First-principles data

We ran r2SCAN on an O atom (bonded to 1 Ga and 2 Zn; 3.43 Å from the defect) at an O vacancy (charge 0; the missing O was bonded to 2 In and 1 Zn; nearest metals In at 1.8 Å, Zn at 2.1 Å, In at 2.5 Å, Ga at 3.1 Å and Ga at 3.6 Å) in low-density a-InGaZnO4 model with ρ = 5.24 g·cm⁻³ (remark: such values missed their lab check; a learned potential made the glass) and found that its ¹⁷O C_Q is 4.65 MHz and its asymmetry ηQ of the quadrupole coupling tensor is 0.32.